First-principles data

Calculations on ScInN2 [C2/m] (+2.4% uniaxial strain along [001]) with BLYP yield a calculated smallest direct gap of 1.491 eV.
With DFT-HSE06, we obtain for BeZn3S4 [I-42m] a calculated smallest direct gap of 4.019 eV.